{"formula": "gaseous InCl3(thf)⁺", "case": "doublet, cation of: trichloro(tetrahydrofuran)indium", "xc": "ωB97X-D3(BJ)", "largest Cl–In–O bond angle [°]": 108}